Simulation summary

formula, space group, system, measured, functional, result
InGaAlN3, "Cmc2_1, No. 36", -, -, GGA-PBEsol, static dielectric constant 10.8
TaNb2W3, "Amm2, No. 38", -, -, r²SCAN, "density of states within about 0.2 eV of the Fermi level 0.673 states/eV per atom; resistivity times mean free path, ρλ (mean over directions) 7.660 10⁻¹⁶ Ω m²"
ZnS, P63mc, at 5 GPa, "ZnS (wurtzite, P63mc) at ambient pressure: density 4.09 g/cm³ (natural mineral)", r²SCAN, lattice constant a 3.739 Å; lattice constant c 42.78 Å; density 4.373 g/cm³; mean distance to the nearest neighbour 2.290 Å; shortest distance from S to its first shell of neighbours 2.289 Å; longest distance from S to its first shell of neighbours 2.294 Å
BaSrMgB2S6, "Cm, No. 8", -, -, WC, formation energy -1.43 eV/atom
Li5NBr2, "Immm, No. 71", shear strain of +1.12% between the [010] and [100] directions, -, PET-OMat-S (machine-learned potential), energy relative to the unstrained cell 0.138 meV/atom; shear stress 0.235 GPa
Mg3GeSe4, "I-42m, No. 121", -, -, GGA-PBEsol, calculated smallest direct gap 1.846 eV
Sr5Se4Te, Immm, +3.6% uniaxial strain along [001], -, BEEF-vdW, volume 33.9 Å³/atom
In2BiSbS4, "P2/m, No. 10", -, -, r²SCAN, lowest optical phonon at the zone centre (negative if imaginary) -97.88 cm⁻¹
ordered Sc0.5Ga0.5N, "P2/m, No. 10", -, -, HSE, formation energy -1.05 eV/atom
Pb3Sn3SeS5, "Cm, No. 8", -, -, r2SCANh, calculated smallest direct gap 1.318 eV
Y3TaN4, "Cmmm, No. 65", in the Sc3TaN4 lattice, -, GGA-PBEsol, density of states within about 0.2 eV of the Fermi level 0.190 states/eV per atom
HgGa4P4Se, "R3m, No. 160", under biaxial strain of +1.5% in the (0001) plane, -, DD-r2SCANH+SOC, calculated smallest direct gap 1.570 eV